Relaxed structures from a DFT study of a Ge vacancy near the interface of SiO2 on Si0.5Ge0.5(001) strained to Si

They can include metastable forms and reference structures, such as a clean host or a free molecule. Learned potentials proposed many of the starting structures, and made any amorphous part.

A periodic cell (Ge43H6O69Si89, charge -1, net moment 1 μB), relaxed in r2SCAN:
207
Lattice="10.8886 0 0 0 10.8886 0 0.5626 0.159 30.5215" pbc="T T T"
O 8.432 2.698 0.272
Si 1.113 7.711 0.398
Si 9.491 8.886 0.638
Si 3.767 9.237 0.58
Si 7.38 1.505 0.749
Si 4.374 4.227 0.7
Si 1.387 1.075 0.779
Si 9.513 3.832 0.833
Si 7.646 7.287 0.758
O 1.686 6.442 1.293
Ge 5.658 8.201 1.84
Si 2.797 5.463 2.045
Si 8.508 10.709 2.021
Ge 0.236 2.66 2.105
Ge 5.756 2.771 2.053
Si 8.503 5.549 2.107
Si 2.685 10.605 2.156
Ge 4.177 1.305 3.319
Ge 4.299 6.792 3.354
Ge 10.03 7.092 3.362
Si 6.975 9.546 3.384
Ge 9.732 1.254 3.491
Si 1.576 4.056 3.481
Si 7.112 4.15 3.464
Si 1.314 9.164 3.47
Si 2.939 2.707 4.815
Si 8.402 2.728 4.824
Ge 5.636 5.402 4.835
Ge 0.197 5.455 4.84
Si 2.925 8.133 4.81
Si 8.377 8.19 4.755
Ge 5.595 10.872 4.795
Ge 0.195 10.731 4.885
Ge 1.591 1.307 6.212
Ge 7.022 1.356 6.206
Si 4.254 4.052 6.235
Si 9.718 4.069 6.23
Ge 7.056 6.811 6.201
Si 4.233 9.502 6.206
Ge 1.649 6.747 6.266
Si 9.632 9.488 6.273
Ge 0.21 2.717 7.629
Ge 5.655 2.74 7.635
Si 8.355 5.388 7.613
Ge 0.199 8.153 7.619
Ge 5.643 8.19 7.617
Si 2.905 10.823 7.627
Si 2.937 5.366 7.678
Si 8.324 10.852 7.653
Ge 4.236 1.343 9.007
Ge 9.702 6.754 9.021
Si 1.559 9.503 9.038
Ge 9.677 1.347 9.053
Si 1.591 4.032 9.059
Si 7.034 4.077 9.051
Ge 4.265 6.793 9.057
Si 6.99 9.526 9.057
Ge 11.077 5.359 10.444
Si 8.346 8.148 10.392
Si 2.898 8.186 10.448
Ge 5.591 10.87 10.448
Si 2.935 2.713 10.451
Si 8.351 2.743 10.47
Ge 5.652 5.399 10.47
Ge 11.068 10.829 10.46
Ge 1.579 6.758 11.841
Si 9.638 9.469 11.808
Ge 1.601 1.333 11.855
Ge 6.955 1.387 11.87
Si 4.262 4.058 11.864
Si 9.703 4.056 11.884
Ge 7.051 6.797 11.869
Si 4.204 9.555 11.857
Ge 10.993 8.1 13.204
Ge 5.622 8.228 13.197
Si 8.26 10.789 13.17
Ge 11.109 2.712 13.261
Si 2.946 5.393 13.255
Si 8.38 5.401 13.292
Si 2.897 10.867 13.328
Ge 5.599 2.781 13.37
Ge 9.638 1.236 14.503
Ge 4.296 6.838 14.623
Si 1.482 9.428 14.557
Si 1.623 4.062 14.657
Si 7.052 4.136 14.745
Si 6.947 9.528 14.668
Ge 4.204 1.388 14.82
Ge 9.672 6.77 14.766
Si 10.958 10.705 15.866
Si 8.405 2.644 15.967
Si 2.821 8.149 15.966
Ge 11.157 5.372 16.097
Ge 5.84 5.697 16.122
Si 8.284 8.221 16.089
Si 3.049 2.98 16.222
Ge 5.65 10.88 16.172
O 1.101 0.862 16.596
Si 10.107 3.594 17.252
Si 3.994 9.601 17.335
Si 7.345 1.156 17.426
Si 4.257 4.59 17.359
Si 1.853 6.567 17.405
Si 9.459 9.738 17.372
Si 0.831 1.987 17.73
O 2.326 2.636 17.717
Ge 6.949 7.179 17.785
O 3.093 5.621 17.92
O 8.438 10.917 17.927
H 3.082 10.555 18.028
O 5.041 3.962 18.644
H 9.672 3.987 18.605
O 6.843 2.002 18.733
O 1.133 7.187 18.733
O 10.025 8.95 18.703
Si 5.325 8.553 18.881
O 0.37 1.2 19.07
Si 6.35 3.396 19.393
O 7.57 4.474 19.444
O 9.611 6.406 19.484
Si 10.659 7.657 19.456
Si 8.024 6.033 19.661
O 5.914 9.85 19.73
O 4.699 7.544 20.025
Si 10.938 1.227 20.649
O 5.875 3.098 20.895
O 9.34 1.168 20.982
O 11.057 8.127 20.955
O 0.676 2.594 21.212
O 7.741 6.357 21.243
Si 5.621 10.41 21.226
O 4.64 0.801 21.306
O 0.703 10.766 21.283
O 3.27 2.998 21.505
Si 4.521 7.677 21.634
Si 4.723 2.36 21.747
O 7.029 10.889 21.829
O 1.576 4.965 21.941
Si 10.921 9.426 21.909
O 3.001 7.28 22.017
O 4.907 9.202 22.05
Si 8.584 0.249 22.099
Si 1.796 3.348 22.091
O 9.335 9.703 22.126
O 5.482 6.663 22.431
Si 6.99 6.149 22.672
Si 2.308 6.082 22.858
O 6.985 4.595 23.149
O 5.205 2.563 23.281
O 0.734 9.151 23.329
O 8.715 0.969 23.529
O 1.574 2.807 23.593
O 3.462 5.268 23.648
O 7.632 7.054 23.853
O 1.312 6.691 23.967
Si 6.203 3.539 24.113
H 2.01 3.228 24.343
Si 0.608 8.044 24.5
O 9.965 7.7 24.784
O 7.217 2.596 24.94
Si 8.086 1.231 24.987
O 5.338 4.395 25.182
Si 3.909 5.138 25.189
Si 8.494 7.247 25.214
O 7.168 10.844 25.429
O 2.744 4.213 25.842
O 1.28 8.599 25.842
O 4.013 6.6 25.856
O 9.343 1.454 25.973
O 8.539 5.809 25.972
O 7.914 8.415 26.189
O 5.401 8.862 26.17
H 2.801 10.584 26.204
Si 6.829 9.606 26.434
O 0.701 2.793 26.707
Si 4.516 7.715 26.92
Si 2.122 9.488 26.903
Si 10.104 2.273 27.137
Si 1.984 3.664 27.165
O 9.229 3.607 27.442
Si 8.848 5.186 27.442
O 3.235 8.478 27.556
O 3.024 2.708 27.944
O 5.165 4.258 27.949
O 6.791 10.237 27.929
O 10.079 6.049 28.049
O 5.382 6.928 28.045
O 1.147 10.116 28.023
O 1.593 4.947 28.057
O 5.325 1.561 28.325
O 7.515 5.359 28.325
O 10.272 1.215 28.354
Si 4.49 2.919 28.596
Si 5.947 5.521 28.631
Si 6.085 0.304 29.045
Si 11.37 5.696 28.974
Si 10.996 10.821 29.051
O 1.135 7.046 29.564
O 9.957 9.702 29.603
H 7.933 7.122 29.86
O 4.999 10.324 29.877
O 7.249 0.948 29.964
O 10.872 4.627 30.072
O 4.359 3.262 30.166
O 5.71 5.476 30.235
H 2.823 1.866 30.325
O 0.853 0.427 30.384

A periodic cell (Ge43H6O69Si89), relaxed in r2SCAN:
207
Lattice="10.8886 0 0 0 10.8886 0 0.5626 0.159 30.5215" pbc="T T T"
O 8.386 2.649 0.202
Si 3.812 9.198 0.525
Si 4.425 4.152 0.643
Si 1.308 1.258 0.676
Si 7.303 1.513 0.743
Si 7.287 7.282 0.71
Si 1.958 7.354 0.698
Si 9.41 3.794 0.843
Si 8.991 8.912 0.906
Si 2.855 5.443 1.861
Si 8.206 5.487 1.945
O 1.224 8.217 1.926
Si 2.851 10.887 1.89
Ge 5.733 2.765 2.035
Ge 5.506 8.239 1.964
Si 8.283 10.8 2.124
Ge 0.094 2.647 2.154
Ge 9.604 7.099 3.044
Si 1.642 9.322 3.153
Ge 4.179 1.406 3.317
Si 1.488 4.164 3.333
Ge 4.246 6.703 3.365
Ge 9.658 1.224 3.535
Si 7.031 4.109 3.465
Si 6.794 9.597 3.465
Ge 10.955 5.61 4.611
Si 2.821 2.786 4.721
Si 2.919 8.144 4.737
Si 8.222 8.188 4.707
Ge 0.174 10.582 4.703
Si 8.355 2.737 4.83
Ge 5.581 5.358 4.846
Ge 5.482 0.062 4.853
Ge 1.519 1.269 6.063
Si 9.687 4.152 6.122
Ge 1.519 6.815 6.139
Ge 6.958 1.404 6.218
Si 4.155 4.045 6.208
Ge 6.971 6.8 6.19
Si 9.582 9.444 6.175
Si 4.159 9.519 6.197
Ge 0.154 2.725 7.504
Ge 5.565 2.762 7.632
Si 2.824 5.411 7.575
Si 8.309 5.396 7.572
Ge 5.575 8.2 7.594
Ge 11.006 8.162 7.587
Si 2.813 10.846 7.577
Si 8.291 10.849 7.573
Ge 4.162 1.338 8.977
Ge 9.622 1.369 8.974
Si 1.529 4.035 8.973
Si 6.971 4.097 9.014
Ge 4.17 6.801 8.999
Ge 9.642 6.754 8.996
Si 1.479 9.525 8.996
Si 6.955 9.535 9.005
Si 2.872 2.734 10.402
Si 8.291 2.748 10.419
Ge 11.025 5.348 10.396
Ge 5.581 5.421 10.422
Si 2.829 8.204 10.402
Si 8.294 8.159 10.362
Ge 5.544 10.87 10.403
Ge 11.001 10.86 10.416
Ge 1.543 1.352 11.816
Ge 6.903 1.391 11.832
Si 4.208 4.066 11.825
Si 9.646 4.055 11.842
Ge 1.527 6.761 11.796
Ge 6.985 6.812 11.832
Si 9.587 9.486 11.776
Si 4.153 9.557 11.817
Si 8.206 10.796 13.146
Ge 11.053 2.722 13.233
Si 2.902 5.409 13.22
Si 8.324 5.409 13.248
Ge 10.954 8.114 13.169
Ge 5.568 8.239 13.175
Ge 5.548 2.785 13.336
Si 2.851 10.88 13.285
Ge 9.591 1.24 14.479
Si 1.452 9.436 14.534
Si 1.58 4.073 14.619
Ge 4.255 6.844 14.607
Si 7.004 4.143 14.713
Ge 9.627 6.778 14.722
Si 6.897 9.533 14.652
Ge 4.158 1.385 14.796
Si 10.918 10.71 15.843
Si 8.356 2.653 15.941
Si 2.798 8.166 15.962
Ge 11.119 5.387 16.057
Ge 5.806 5.703 16.107
Si 8.248 8.222 16.062
Si 3.007 2.991 16.191
Ge 5.602 10.88 16.166
O 1.054 0.867 16.581
Si 10.063 3.611 17.211
Si 4.222 4.591 17.343
Si 9.421 9.739 17.349
Si 7.303 1.164 17.41
Si 1.816 6.574 17.38
Si 3.981 9.587 17.374
Si 0.784 2.004 17.706
O 2.279 2.654 17.68
Ge 6.944 7.167 17.779
O 3.055 5.625 17.894
O 8.403 10.924 17.895
H 3.06 10.542 18.052
O 5.006 3.961 18.626
H 9.632 4.018 18.561
O 6.802 2 18.725
O 1.097 7.192 18.707
O 9.984 8.949 18.678
Si 5.361 8.55 18.915
O 11.207 1.242 19.056
Si 6.313 3.397 19.387
O 7.542 4.465 19.423
Si 10.632 7.668 19.445
O 9.591 6.413 19.498
Si 8.011 6.012 19.682
O 5.977 9.843 19.753
O 4.814 7.52 20.084
Si 10.935 1.258 20.646
O 5.843 3.121 20.895
O 11.048 8.158 20.932
O 9.349 1.202 21.029
O 0.689 2.619 21.202
Si 5.677 10.418 21.245
O 0.717 10.791 21.248
O 4.671 0.791 21.277
O 7.755 6.271 21.284
O 3.267 2.966 21.569
Si 4.614 7.678 21.691
Si 4.729 2.337 21.759
O 1.609 4.985 21.928
Si 10.952 9.454 21.896
O 7.064 10.921 21.886
O 3.087 7.271 22.033
Si 1.791 3.365 22.107
O 4.97 9.215 22.082
Si 8.621 0.283 22.163
O 9.378 9.739 22.18
O 5.572 6.708 22.553
Si 7.049 6.082 22.739
Si 2.357 6.084 22.851
O 6.958 4.531 23.214
O 5.236 2.479 23.293
O 0.822 9.173 23.288
O 8.785 1.002 23.599
O 1.506 2.862 23.616
O 3.479 5.228 23.649
O 7.803 6.887 23.93
O 1.377 6.714 23.965
Si 6.184 3.462 24.165
H 1.909 3.306 24.369
Si 0.715 8.093 24.481
O 10.072 7.79 24.819
O 7.203 2.543 25.02
Si 8.154 1.232 25.065
O 5.271 4.279 25.229
Si 3.903 5.13 25.195
Si 8.665 7.184 25.268
O 7.301 10.782 25.465
O 4.116 6.605 25.807
O 1.436 8.664 25.795
O 2.663 4.354 25.913
O 9.377 1.53 26.091
O 8.887 5.804 26.109
O 7.977 8.309 26.22
O 5.472 8.857 26.262
Si 6.945 9.538 26.451
H 2.845 10.624 26.549
O 0.795 2.767 26.928
Si 4.593 7.661 26.938
Si 2.168 9.414 27.024
Si 10.184 2.234 27.305
Si 2.074 3.698 27.275
Si 9.104 5.226 27.614
O 3.283 8.357 27.609
O 9.405 3.622 27.684
O 3.224 2.726 27.843
O 7.001 10.165 27.947
O 5.496 4.104 27.968
O 5.451 6.806 28.024
O 1.085 9.838 28.16
O 5.378 1.401 28.295
O 1.788 4.918 28.315
O 10.32 6.098 28.296
O 10.323 1.052 28.441
O 7.718 5.458 28.411
Si 4.665 2.829 28.549
Si 6.126 5.456 28.628
Si 6.158 0.161 29.008
Si 0.702 5.697 29.25
Si 11.011 10.644 29.188
O 5.094 10.047 29.718
H 7.53 7.4 29.789
O 10.014 9.543 29.888
O 7.209 0.851 30.018
H 2.38 2.274 30.122
O 4.454 3.148 30.125
O 1.418 6.94 30.065
O 10.979 4.587 30.245
O 5.806 5.396 30.223
O 0.937 0.285 30.47

A periodic cell (Ge43H6O69Si89), relaxed in r2SCAN:
207
Lattice="10.8886 0 0 0 10.8886 0 0.5626 0.159 30.5215" pbc="T T T"
O 2.666 8.269 0.119
O 8.399 2.72 0.307
Si 1.313 7.385 0.526
Si 9.502 8.919 0.628
Si 7.355 1.513 0.745
Si 4.302 4.29 0.662
Si 3.867 9.287 0.667
Si 1.397 1.041 0.803
Si 9.548 3.793 0.835
Si 7.68 7.311 0.751
Si 2.676 5.58 1.908
Ge 5.697 8.192 1.864
Ge 5.694 2.787 2.019
Si 8.492 10.733 2.034
Ge 0.237 2.626 2.134
Si 8.588 5.589 2.08
Si 2.63 10.555 2.211
Ge 4.244 6.791 3.309
Ge 4.147 1.302 3.358
Si 1.571 4.118 3.418
Si 7.118 4.167 3.435
Si 6.971 9.553 3.4
Ge 9.716 1.253 3.517
Ge 10.059 7.126 3.525
Si 1.223 9.089 3.585
Si 8.376 2.735 4.828
Si 2.912 2.752 4.798
Ge 5.612 5.408 4.799
Si 8.355 8.243 4.82
Ge 5.584 10.872 4.816
Ge 0.223 5.427 4.897
Si 2.909 8.088 4.851
Ge 0.155 10.737 4.943
Ge 1.585 1.34 6.214
Ge 7.006 1.364 6.223
Si 4.252 4.059 6.231
Si 9.685 4.065 6.248
Ge 7.023 6.805 6.198
Si 4.205 9.509 6.216
Ge 1.648 6.729 6.33
Si 9.613 9.503 6.346
Ge 0.188 2.72 7.644
Ge 5.638 2.746 7.647
Si 8.333 5.399 7.624
Ge 5.621 8.194 7.624
Si 2.887 10.839 7.635
Si 2.947 5.35 7.713
Ge 0.189 8.149 7.66
Si 8.299 10.873 7.694
Ge 4.221 1.349 9.02
Ge 9.682 6.751 9.044
Ge 9.664 1.357 9.082
Si 1.579 4.025 9.076
Si 7.018 4.083 9.063
Ge 4.262 6.794 9.079
Si 1.549 9.517 9.055
Si 6.965 9.529 9.073
Si 8.328 8.152 10.407
Si 2.921 2.712 10.47
Si 8.337 2.755 10.489
Ge 5.648 5.405 10.491
Ge 11.065 5.357 10.458
Si 2.89 8.194 10.459
Ge 11.058 10.837 10.481
Ge 5.572 10.875 10.464
Ge 1.57 6.762 11.848
Si 9.623 9.474 11.819
Ge 1.592 1.335 11.877
Ge 6.94 1.393 11.881
Si 4.25 4.061 11.876
Si 9.694 4.059 11.903
Ge 7.043 6.802 11.89
Si 4.193 9.558 11.874
Ge 10.983 8.104 13.21
Ge 5.613 8.233 13.213
Si 8.245 10.795 13.178
Ge 11.099 2.715 13.278
Si 2.936 5.4 13.264
Si 8.373 5.407 13.308
Si 2.889 10.869 13.345
Ge 5.588 2.785 13.382
Ge 9.625 1.238 14.51
Ge 4.29 6.839 14.634
Si 1.475 9.427 14.566
Si 1.617 4.068 14.668
Si 6.939 9.534 14.681
Ge 4.198 1.39 14.834
Si 7.043 4.14 14.757
Ge 9.667 6.775 14.776
Si 10.953 10.71 15.87
Si 8.398 2.648 15.974
Si 2.818 8.152 15.974
Ge 11.153 5.378 16.106
Ge 5.837 5.703 16.133
Si 8.286 8.231 16.095
Si 3.045 2.985 16.233
Ge 5.642 10.882 16.187
O 1.099 0.883 16.57
Si 10.099 3.6 17.256
Si 3.987 9.601 17.35
Si 7.34 1.161 17.435
Si 4.255 4.593 17.372
Si 1.851 6.571 17.413
Si 9.46 9.747 17.383
Si 0.823 1.991 17.723
O 2.319 2.639 17.722
Ge 6.955 7.185 17.79
O 3.09 5.624 17.926
O 8.433 10.921 17.931
H 3.07 10.555 18.035
H 9.664 3.992 18.609
O 6.844 2.012 18.738
O 5.043 3.968 18.652
O 1.134 7.198 18.735
O 10.023 8.955 18.707
Si 5.333 8.559 18.89
O 11.232 1.182 19.041
Si 6.354 3.405 19.403
O 7.572 4.485 19.449
O 9.616 6.412 19.487
Si 10.661 7.664 19.463
Si 8.03 6.04 19.672
O 5.919 9.861 19.727
O 4.733 7.54 20.037
Si 10.936 1.237 20.628
O 5.883 3.103 20.902
O 9.344 1.187 20.986
O 11.064 8.139 20.956
O 0.686 2.616 21.146
Si 5.63 10.422 21.226
O 4.642 0.807 21.305
O 7.75 6.369 21.253
O 0.711 10.784 21.267
O 3.276 3.009 21.489
Si 4.543 7.684 21.645
Si 4.723 2.366 21.744
O 7.037 10.904 21.826
O 1.584 4.983 21.896
Si 10.934 9.446 21.901
Si 1.793 3.364 22.046
O 3.017 7.295 22.011
Si 8.592 0.262 22.1
O 4.924 9.211 22.053
O 9.349 9.72 22.126
O 5.5 6.678 22.459
Si 7.007 6.151 22.684
Si 2.309 6.091 22.829
O 7 4.59 23.141
O 5.198 2.57 23.282
O 0.76 9.174 23.315
O 8.716 0.974 23.537
O 1.54 2.821 23.543
O 3.457 5.271 23.622
O 1.301 6.694 23.932
O 7.66 7.032 23.879
Si 6.207 3.543 24.103
H 2.009 3.212 24.289
Si 0.63 8.06 24.474
O 9.984 7.75 24.785
O 7.209 2.598 24.943
Si 8.071 1.229 24.987
O 5.351 4.416 25.166
Si 3.908 5.129 25.157
Si 8.53 7.264 25.226
O 7.15 10.844 25.426
O 2.765 4.16 25.79
O 1.329 8.597 25.811
O 3.984 6.577 25.857
O 9.31 1.443 25.998
O 8.627 5.844 26.017
O 5.41 8.834 26.137
O 7.929 8.424 26.201
H 2.843 10.593 26.188
Si 6.823 9.597 26.419
O 0.721 2.713 26.646
Si 4.521 7.698 26.896
Si 2.16 9.49 26.872
Si 10.119 2.258 27.124
Si 1.995 3.598 27.095
O 9.303 3.625 27.454
Si 8.896 5.199 27.478
O 3.259 8.48 27.542
O 3.036 2.668 27.906
O 5.19 4.24 27.941
O 6.757 10.223 27.923
O 1.575 4.878 27.975
O 5.405 6.914 28.014
O 1.166 10.113 27.985
O 10.101 6.049 28.174
O 7.54 5.343 28.335
O 10.292 1.217 28.361
O 5.323 1.563 28.392
Si 4.477 2.925 28.588
Si 5.966 5.513 28.609
Si 0.534 5.579 28.988
Si 11.037 10.819 29.02
Si 6.101 0.296 29.054
O 10.007 9.692 29.591
O 1.316 6.811 29.68
H 7.948 7.122 29.866
O 5.042 10.321 29.936
O 7.293 0.925 29.951
O 4.268 3.334 30.14
O 10.952 4.468 30.057
O 5.717 5.487 30.22
O 0.907 0.416 30.353
H 2.93 1.815 30.433

A periodic cell (Ge43H6O69Si89), relaxed in r2SCAN:
207
Lattice="10.8886 0 0 0 10.8886 0 0.5626 0.159 30.5215" pbc="T T T"
O 2.839 8.201 0.158
O 8.398 2.632 0.251
Si 3.949 9.352 0.617
Si 1.316 1.214 0.706
Si 4.374 4.195 0.659
Si 7.343 7.247 0.716
Si 7.292 1.52 0.751
Si 8.989 8.941 0.843
Si 9.432 3.767 0.868
Si 1.681 7.28 0.886
Ge 5.702 2.774 2.042
Si 2.795 5.427 1.964
Si 8.252 5.467 1.966
Ge 5.582 8.228 1.969
Si 2.808 10.851 1.992
Si 8.289 10.795 2.133
Ge 0.122 2.629 2.171
Ge 9.717 7.041 3.04
Si 1.522 9.193 3.067
Ge 4.183 1.38 3.344
Si 1.503 4.096 3.416
Ge 4.264 6.716 3.363
Ge 9.682 1.204 3.542
Si 7.041 4.091 3.459
Si 6.855 9.554 3.491
Ge 0.093 5.556 4.667
Si 8.303 8.148 4.705
Si 2.899 8.155 4.695
Ge 0.205 10.552 4.698
Si 2.855 2.742 4.781
Si 8.365 2.712 4.833
Ge 5.597 5.352 4.84
Ge 5.512 0.026 4.854
Ge 1.529 1.234 6.09
Si 9.689 4.115 6.149
Ge 1.558 6.801 6.142
Ge 6.976 1.375 6.224
Si 4.187 4.037 6.226
Ge 7.005 6.782 6.182
Si 9.622 9.425 6.185
Si 4.161 9.494 6.184
Ge 0.168 2.697 7.524
Ge 5.592 2.742 7.641
Si 2.85 5.398 7.59
Si 8.32 5.375 7.585
Ge 0.151 8.14 7.596
Ge 5.592 8.181 7.579
Si 2.835 10.818 7.59
Si 8.315 10.827 7.58
Ge 4.179 1.322 8.983
Ge 9.638 1.345 8.991
Si 1.546 4.02 8.98
Si 6.99 4.076 9.029
Ge 9.661 6.738 8.998
Ge 4.197 6.788 9.006
Si 1.503 9.502 9.011
Si 6.968 9.515 9.002
Si 2.888 2.718 10.408
Si 8.309 2.729 10.432
Ge 11.041 5.333 10.403
Ge 5.598 5.403 10.432
Si 8.308 8.142 10.363
Si 2.854 8.185 10.414
Ge 11.02 10.837 10.426
Ge 5.562 10.854 10.406
Ge 1.559 1.337 11.822
Ge 6.918 1.374 11.839
Si 4.222 4.051 11.832
Ge 1.543 6.745 11.804
Ge 7.003 6.797 11.838
Si 4.173 9.544 11.824
Si 9.6 9.467 11.781
Si 9.664 4.041 11.851
Ge 11.07 2.707 13.239
Si 2.916 5.393 13.228
Ge 10.967 8.098 13.174
Ge 5.585 8.225 13.181
Si 8.221 10.78 13.151
Ge 5.563 2.772 13.341
Si 8.341 5.396 13.255
Si 2.867 10.867 13.292
Ge 9.603 1.228 14.482
Si 1.463 9.425 14.537
Si 1.593 4.061 14.627
Ge 4.267 6.833 14.612
Si 7.017 4.132 14.717
Ge 9.639 6.767 14.73
Si 6.911 9.52 14.657
Ge 4.171 1.376 14.8
Si 10.931 10.7 15.846
Si 8.37 2.642 15.943
Si 2.807 8.155 15.964
Ge 11.131 5.376 16.064
Ge 5.818 5.694 16.111
Si 8.258 8.211 16.069
Si 3.022 2.982 16.196
Ge 5.616 10.872 16.168
O 1.066 0.86 16.581
Si 10.075 3.602 17.216
Si 4.233 4.583 17.347
Si 7.316 1.156 17.414
Si 1.826 6.564 17.387
Si 3.987 9.584 17.368
Si 9.433 9.731 17.351
Si 0.797 1.996 17.706
O 2.293 2.643 17.685
Ge 6.948 7.163 17.785
O 3.067 5.616 17.898
O 8.415 10.916 17.899
H 3.065 10.541 18.043
O 5.018 3.954 18.63
H 9.639 4.006 18.565
O 6.817 1.996 18.726
O 1.105 7.181 18.714
O 9.996 8.941 18.679
Si 5.358 8.551 18.913
O 11.22 1.234 19.057
Si 6.325 3.39 19.391
O 7.551 4.461 19.434
Si 10.639 7.66 19.448
O 9.596 6.407 19.502
Si 8.015 6.011 19.687
O 5.971 9.843 19.753
O 4.793 7.527 20.078
Si 10.936 1.257 20.643
O 5.851 3.109 20.896
O 11.047 8.153 20.936
O 9.347 1.205 21.012
O 0.688 2.618 21.203
Si 5.668 10.421 21.243
O 4.657 0.791 21.279
O 7.752 6.285 21.285
O 0.711 10.79 21.252
O 3.268 2.978 21.559
Si 4.597 7.682 21.686
Si 4.725 2.338 21.757
O 1.603 4.987 21.933
Si 10.939 9.453 21.893
O 7.054 10.935 21.878
O 3.071 7.28 22.036
Si 8.614 0.29 22.146
Si 1.792 3.367 22.105
O 4.965 9.216 22.081
O 9.362 9.741 22.161
O 5.553 6.702 22.537
Si 7.032 6.092 22.733
Si 2.345 6.09 22.857
O 6.95 4.539 23.201
O 5.225 2.486 23.292
O 0.792 9.175 23.292
O 8.787 1.015 23.578
O 1.518 2.857 23.614
O 3.47 5.241 23.658
O 7.761 6.904 23.935
O 1.361 6.718 23.967
Si 6.178 3.473 24.156
H 1.922 3.303 24.365
Si 0.682 8.09 24.48
O 10.042 7.77 24.809
Si 8.151 1.246 25.041
O 7.206 2.56 25.004
O 5.27 4.291 25.224
Si 3.903 5.145 25.202
Si 8.626 7.197 25.271
O 7.288 10.8 25.431
O 4.12 6.62 25.812
O 1.383 8.669 25.799
O 2.667 4.369 25.925
O 9.37 1.531 26.075
O 8.824 5.821 26.124
O 7.96 8.341 26.219
O 5.455 8.888 26.23
Si 6.923 9.57 26.428
H 2.793 10.658 26.481
O 0.747 2.832 26.91
Si 4.574 7.704 26.925
Si 2.138 9.45 26.993
Si 10.151 2.263 27.29
Si 2.034 3.741 27.278
Si 9.023 5.224 27.622
O 3.264 8.411 27.569
O 9.327 3.622 27.668
O 3.15 2.748 27.886
O 6.962 10.222 27.916
O 5.369 4.191 27.969
O 5.433 6.883 28.036
O 1.072 9.888 28.138
O 5.373 1.487 28.29
O 1.737 4.982 28.294
O 10.226 6.081 28.339
O 10.315 1.098 28.435
O 7.638 5.443 28.417
Si 4.604 2.883 28.561
Si 6.049 5.511 28.641
Si 6.175 0.253 28.986
Si 10.999 10.686 29.167
Si 0.615 5.661 29.265
H 7.588 7.355 29.796
O 9.973 9.582 29.829
O 5.138 10.185 29.782
O 7.271 0.92 29.958
O 4.418 3.187 30.143
H 2.433 2.199 30.156
O 10.961 4.463 30.192
O 5.736 5.449 30.239
O 1.246 6.879 30.171
O 0.903 0.286 30.478
